Task: estimate the DFT (r2SCAN) result for a Zn atom (bonded to 4 O; 3.82 Å from the defect) at interstitial H (charge +1; as a hydroxyl; nearest metals Ga at 2.4 Å, Ga at 2.4 Å, Ga at 2.9 Å, Ga at 3.1 Å and Ga at 3.7 Å) in gallium zinc oxide (amorphous, 1 Ga per 1 Zn) (remark: not checked against measurements; a learned potential made the glass; without the cell's charged background, about 0.2 eV higher per unit of positive charge; with the core hole its sign may differ).
Answer: initial-state Zn 1s binding energy relative to the average for zinc in the defect-free film -0.71 eV and defect-induced initial-state shift in the Zn 1s binding energy of the same atom 0.03 eV

Task: estimate the r2SCAN + transition-state theory with a kT/h prefactor result for regular O site near the interface between amorphous InGaZnO4 and amorphous Al2O3 on top of it (3.8 Å into the amorphous InGaZnO4 from interface 1, total charge +1, reaction: O-H → H on another O, sought towards the channel's middle) (remark: one path at one site in one model; the reactants have a lower arrangement; not checked against measurements).
Answer: log₁₀ of the forward reaction rate (s⁻¹) including zero-point energy at 125 °C 8.4 and log₁₀ of the forward reaction rate (s⁻¹) including zero-point energy at 400 °C 10.5

Q: What does r2SCAN+rVV10 give for Pt6 on S-deficient monolayer MoS2 (freestanding, one S vacancy per 16 top S sites) (most stable structure located, not reacted with the substrate) (remark: this method missed its lab check; each separated part has a vacancy of its own)?
A: The energy released per atom when isolated adatoms aggregate into the cluster (positive if exothermic) is -1.12 eV, the reaction energy for cluster(N) → cluster(N−1) + isolated adatom, all adsorbed is -1.03 eV, the fragmentation energy into adsorbed clusters of 4 and 2 atoms is 0.25 eV and the fragmentation energy into adsorbed clusters of 3 and 3 atoms is 0.31 eV.

Task: estimate the rev-vdW-DF2 result for the reaction (Cp)* → cyclo[CCHCHCHCH]* + H* on Si-terminated NiSi2(111) (remark: this method missed its lab check).
Answer: activation energy from the adsorbed reactant 1.33 eV